Simulation summary

Compound; Space group; System; Theory; Remark; Result
CNH* → CN* + H* on the Si-terminated tetragonal WSi₂(112) surface; -; -; RPBE//rev-vdW-DF2; "not checked against measurements; the surface itself rearranges"; surface reaction energy ΔE, each adsorbate in its own cell -0.70 eV
pristine β-Si₃N₄(0001); -; "surface N atom (bonded to N and 2 Si; 1.9 Å below the adsorbate-free surface's top heavy atom) beside adsorbed atomic O, 0.67 nm⁻² coverage"; PBEsol ΔSCF on r2SCAN+rVV10 geometries; "its lab check passed, but had no case like this; the surface is metastable, as it has a lower form; a bond of the surface opens"; "N 1s BE (vs. E_vac of the adsorbate-free surface, one-point calibration to experiment) 403.75 eV; N 1s BE shift from the substrate signal 0.94 eV"
the Σ43 (335)[1-10] symmetric tilt grain boundary in fcc Al; -; -; DFT-r2SCAN; -; shortest Al–Al interatomic distance 2.67 angstrom
rhombohedral ScBiO₃; R3c, no. 161; -; DFT (LDA); this method missed its lab check; calculated band gap 3.1 eV